Simulation summary

crystal; symmetry; system; theory; remark; result; observed
Zr2TaC2; C2/c; neutral native Zr interstitial (Zr(i)), periodic cell with 30 atoms; hybrid DFT (HSE06); -; density of states within about 0.4 eV of the Fermi energy 0.283 states/eV per atom; -
VCo2NiSi5; P3m1; Si-site As (As(Si)) (site 1 of 5), on 1 of 20 sublattice sites; DFT-PBEsol; -; substitution energy E_sub 0.83 eV; -
CaGeO3; C2/c; (001) surface plane, 5.4 Å thick layer; hybrid DFT (HSE06); -; calculated minimum direct band gap 4.836 eV; -
CaC4O4; I41/amd; (110) surface plane, 9.7 Å thick layer; rVV10; -; ionization energy 6.89 eV; -
Zr14ReTe12; I4/m; -; r2SCAN+D3(BJ)-ATM+SOC; -; density of states within about 0.4 eV of the Fermi energy 0.574 states/eV per atom; -
Na2Ga2GeSe6; Fdd2; neutral Na vacancy, 44-atom cell; DFT (r2SCAN); -; "calculated largest energy gap near the Fermi level 1.638 eV; calculated energy separation between the highest filled and lowest empty states 0.564 eV"; -
1T-HfSe2; P-3m1; -; HSEsol; -; calculated band-gap energy 1.07 eV; band gap 1.1 eV
CaMg8Y3; P3m1; La substituting for Y (next to 3 Ca, 12 Mg and 1 Y), 1 in 9; DFT-PBEsol; -; density of states within about 0.4 eV of the Fermi energy 0.978 states/eV per atom; -
La8As3PS4; R-3m; -; DFT (r2SCAN); -; density of states within about 0.4 eV of the Fermi energy 0.384 states/eV per atom; -
Ti2Mo2S5Se3; P3m1; neutral Se vacancy (site 1 of 3), 36-atom cell; r2SCAN+D3(BJ); -; "mean outward NN displacement Δr around the defect 0.009 Å; largest displacement of a host atom 0.086 Å"; -
2H-NbS2; -; Nb-site Gd (Gd(Nb)), on 1 of 8 sublattice sites; AM05+U+SOC; -; "density of states within about 0.4 eV of the Fermi energy 0.632 states/eV per atom; largest atomic spin magnetic moment 6.853 Bohr magnetons; maximum absolute m_orb over all atomic sites 0.007 Bohr magnetons"; -
Ti6CN2O3; C2/m; -; r2SCAN+D3(BJ)-ATM; -; average volume per atom 9.7 Å3/atom; -
BaO; -; thin film exposing the (10-10) face, approximately 8 Å thick, with Ca on the outermost Ba sites; SCAN+rVV10; -; ionization energy 3.83 eV; -
Y3PtIn3Sn2; P-62m; (10-10) surface plane, 13.0 Å thick layer; rev-vdW-DF2; -; calculated band-gap energy 0.00 eV; -
CaCu4Zn2; I4/mmm; (101) surface plane, 3.9 Å thick layer; SOGGA; doubtful: the k-mesh, or the interpolation on it, may be too coarse; density of states within about 0.2 eV of the Fermi energy 0.346 states/eV per atom; -
Mg2ZnSi; Amm2; (010) surface, 11.7 Å film; BLYP; -; density of states within about 0.2 eV of the Fermi energy 0.356 states/eV per atom; -